Calculated properties

Ge(100)-2×1 saturated with one OH and one H per dimer (OH groups aligned on one side of the row), band of the antisymmetric C-H stretch of CH3 bonded to N (the highest in wavenumber of 3 such; one mode per cell) at the reacting site after the step O-H* + Hf(NEtMe)4 → O-Hf(NEtMe)3* + HNEtMe, in-plane cell area of 1.3 nm² by rev-vdW-DF2 (remark: the product may have lower forms) => harmonic wavenumber 3016 cm-1